First-principles data

Within r²SCAN+rVV10, orthorhombic Cu2LaSb2Se2O4 (space group Fmmm, No. 69) (remark: doubtful: the average over energy may be far from the value at the Fermi level itself, and can even change the other way) is found to have a D(E) averaged from about 0.4 eV below to about 0.4 eV above E_F of 0.251 states/eV per atom.
Within PET-OMat-S (machine-learned potential), the point defect Vac(In)× (10-fold site) in tetragonal In5Ni (space group I4/mcm, No. 140) (indium-rich, 24 atoms/cell) is found to have a defect formation enthalpy ΔH_f of 0.13 eV.
Cd6SeTe5 (space group R3) was studied in HSE06, where its computed largest gap near E_F equals 1.440 eV and its computed energy of the lowest unoccupied state relative to the highest occupied state equals 1.440 eV.
The (110) facet of tetragonal Cu2Pd3V (space group P4/mmm, No. 123) (11.6 Å thick film) was studied in r²SCAN+SOC, where its surface energy σ equals 1.87 J m-2.